Calculated properties

r2SCAN run on hexagonal Cu10Sn3 (space group #176), Ag dopant on a Cu site (AgCu) (site 1 of 4), substituted fraction x = 1/20 finished: DOS within ~0.4 eV of EF = 0.214 states/eV per atom
M06-SX run on tetragonal TaVAl6 (space group #123) finished: DOS within ~0.4 eV of EF = 0.082 states/eV per atom
HISS run on Ta4Ga2N (space group Pbam), neutral Ta vacancy (15-fold site), 28-atom cell finished: DOS within ~0.4 eV of EF = 0.278 states/eV per atom
r²SCAN+SOC run on cubic Zr6RhSn (space group #200), Au dopant on a Rh site (AuRh), substituted fraction x = 1/4 finished: DOS within ~0.4 eV of EF = 1.014 states/eV per atom
HSE06 run on cubic SrMgRh4 (space group #216), neutral Rh vacancy (VRh), 24 atoms per supercell finished: DOS within ~0.4 eV of EF = 0.549 states/eV per atom
r2SCAN run on B2 TiCo, Pd dopant on a Ti site (PdTi), substituted fraction x = 1/16 finished: DOS within ~0.4 eV of EF = 0.559 states/eV per atom, spin polarisation of the electronic states near the Fermi level = 51.45 %, net μ_spin per cell = 11.51 Bohr magnetons, maximum local spin moment = 1.377 Bohr magnetons
PBEsol run on tetragonal Y2PdCu3Ga4 (space group #115), neutral Y vacancy (VY), 30 atoms per supercell finished: DOS within ~0.4 eV of EF = 0.482 states/eV per atom
PBEsol run on monoclinic PtPdTeSe3 (space group #7) finished: DOS within ~0.4 eV of EF = 0.311 states/eV per atom
mBEEF run on TiVPt6 (space group P4/mmm), Ta substituting for V, 1 in 4 finished: DOS within ~0.4 eV of EF = 0.542 states/eV per atom, spin polarisation of the electronic states near the Fermi level = 39.61 %, net μ_spin per cell = 5.82 Bohr magnetons, maximum local spin moment = 1.957 Bohr magnetons
r²SCAN+SOC run on Zr3O (space group R-3c) finished: DOS within ~0.4 eV of EF = 0.523 states/eV per atom
rev-vdW-DF2 run on YB4 (space group P4/mbm), Bi substituting for Y, 1 in 8 finished: DOS within ~0.4 eV of EF = 0.114 states/eV per atom
r2SCAN run on monoclinic YHf2Ni9 (space group #12) finished: DOS within ~0.4 eV of EF = 0.933 states/eV per atom
r²SCAN+D3(BJ)-ATM run on Zr8ZnCd3O2 (space group P1) finished: DOS within ~0.4 eV of EF = 0.747 states/eV per atom
LDA run on rhombohedral Cu4Zn3 (space group #148) finished: DOS within ~0.4 eV of EF = 0.245 states/eV per atom
HISS run on monoclinic Sc4BiAsSe2 (space group #10) finished: DOS within ~0.4 eV of EF = 0.337 states/eV per atom
PBEsol run on cubic Y3Fe4Si4 (space group #217), neutral interstitial Xe atom (Xe_i), 33 atoms per supercell finished: DOS within ~0.4 eV of EF = 0.703 states/eV per atom
PBEsol run on tetragonal AgTeCl5F (space group #107) finished: DOS within ~0.4 eV of EF = 0.152 states/eV per atom
r2SCAN run on HfTi3N4Se2 (space group Cm) finished: DOS within ~0.4 eV of EF = 0.098 states/eV per atom, ΔH_mix relative to Ti2N2Se (P-3m1) and Hf2N2Se (P-3m1) = 18.66 meV/atom
r2SCAN run on tetragonal Ti3RhPt2 (space group #123) finished: DOS within ~0.4 eV of EF = 1.002 states/eV per atom, shear modulus (VRH average) = 69.41 GPa, Young's modulus (Voigt–Reuss–Hill average) = 187.5 GPa, C11 = 302.1 GPa, C12 = 146.1 GPa, C13 = 163.2 GPa
PBEsol+U run on tetragonal U4Te3O4 (space group #139) (remark: doubtful) finished: DOS within ~0.4 eV of EF = 0.587 states/eV per atom, spin polarisation of the electronic states near the Fermi level = 93.22 %
rev-vdW-DF2 run on monoclinic Hf5Te8 (space group #12), Br dopant on a Te site (BrTe) (site 1 of 3), substituted fraction x = 1/16 finished: DOS within ~0.4 eV of EF = 0.519 states/eV per atom
HSEsol run on tetragonal Y8Ge5S (space group #82), As dopant on a Ge site (AsGe) (site 2 of 2), substituted fraction x = 1/10 (remark: doubtful: the cells may differ in a second way, such as a distortion that only some of them made, so their differences needn't come from the stated change) finished: DOS within ~0.4 eV of EF = 0.592 states/eV per atom
r2SCAN run on cubic Ga3PtAg12 (space group #229) finished: DOS within ~0.4 eV of EF = 0.284 states/eV per atom, ΔH_mix relative to PtAg3 (Pm-3m) and GaAg3 (Pm-3m) = -9.160 meV/atom
HSE06 run on orthorhombic Ba2MnSi3 (space group #69) finished: DOS within ~0.4 eV of EF = 0.334 states/eV per atom, spin polarisation of the electronic states near the Fermi level = -20.69 %, maximum local spin moment = 4.337 Bohr magnetons